GFN1-xTB (tight binding) predicts that HfSi5N8 [R-3m, no. 166] has a Debye temperature ΘD from the average sound velocity of 829.5 K.
DFT (LDA) gives ScAlN2 [Cm] a hole conductivity effective mass (directional harmonic mean) of 0.471 m_e.
EAM (force field) predicts that W3Ta4 [R-3m] (remark: doubtful: it relaxed to a cell whose proportions differ from the given one's by over 8%) has an atomic volume of 17.6 A^3/atom.
SevenNet-0 (machine-learned potential) gives antifluorite K2Se (+1.5% biaxial strain in the (001) plane) an energy relative to the unstrained structure of 1.692 meV per atom and a mean in-plane normal stress in the tension-positive convention of 0.463 GPa.